Computed values

Cs2ZnSnSe4 (I-42m) by PBEsol -> conduction-band effective mass 0.50 m₀
Ba3SrO4 (Cmmm) by r²SCAN+rVV10 (remark: doubtful) -> conduction-band effective mass 0.51 m₀